With DFT-r2SCAN, we obtain for NiPdGa₂ intermetallic (P2₁, monoclinic) an elastic constant (C11) of 241 GPa, an elastic constant (C12) of 112 GPa, an elastic constant (C13) of 112 GPa, an elastic constant (C22) of 250 GPa, an elastic constant (C23) of 112 GPa and an elastic constant (C33) of 233 GPa.
With r2SCAN+rVV10, we obtain for Ba₂InSbP (P2₁/m, monoclinic) an elastic constant (C11) of 47.5 GPa, an elastic constant (C12) of 18.9 GPa, an elastic constant (C13) of 20.5 GPa, an elastic constant (C22) of 60.5 GPa, an elastic constant (C23) of 21.7 GPa and an elastic constant (C33) of 43.1 GPa.
Calculations on Zr₆PdZn intermetallic (I4/mmm, tetragonal) with DFT-r2SCAN yield an elastic constant (C11) of 141 GPa, an elastic constant (C12) of 88.8 GPa, an elastic constant (C13) of 92.2 GPa, an elastic constant (C33) of 146 GPa, an elastic constant (C44) of 62.9 GPa and an elastic constant (C66) of 63.0 GPa.
Calculations on AgCuAsO₄ (I4̄, tetragonal) with DFT-r2SCAN yield an elastic constant (C11) of 188 GPa, an elastic constant (C12) of 86.6 GPa, an elastic constant (C13) of 49.6 GPa, an elastic constant (C33) of 48.2 GPa, an elastic constant (C44) of 21.9 GPa and an elastic constant (C66) of 31.3 GPa.